First-principles data

SnGeO2 [Cmc21] was studied in optB88-vdW, where its effective mass of electrons equals 0.40 m_0.

Within r²SCAN+rVV10, TaVO₅ [P2₁/m, #11] is found to have an effective mass of electrons of 2.82 m_0.